DFT results

With r2SCAN+SOC, we obtain for tetragonal YC2 in I4/mmm a density of states within about 0.2 eV of the Fermi level of 0.246 states/eV per atom and a mean Fermi velocity of 9.609 10⁵ m/s.
Calculations on rock-salt SrTe in Fm-3m with PET-MAD-S 1.6+D3(BJ) (machine-learned potential) yield a mean lattice thermal conductivity at 300 K of 10.81 W/(m K) and a mean lattice thermal conductivity at 300 K with a single isotope of each element of 11.17 W/(m K).
With EAM (force field), we obtain for MgAl7 in P-6m2, hexagonal a shear modulus (Hill average) of 16.49 GPa, a Young's modulus (Hill average) of 46.44 GPa, a highest zone-centre vibration of the computed cell of 353.8 cm⁻¹, an energy of mixing from Mg and Al in the P63/mmc structure of 50.13 meV/atom, a Poisson's ratio (Hill average) of 0.408 and a longitudinal speed of sound in a polycrystal of 6.474 km/s.
Calculations on GaAlP2 in P-4m2, tetragonal with MS2 (remark: doubtful) yield a mean electron mass of 0.34 m_e.